Computed values

Within r²SCAN, RbHgZnF6 (F-43m) is found to have a theoretical density of 5.32 g cm⁻³, a decomposition energy (negative if stable) of 40 meV per atom, an atomisation energy per atom of 2.99 eV/atom and a N(EF) of 0.28 per eV per atom.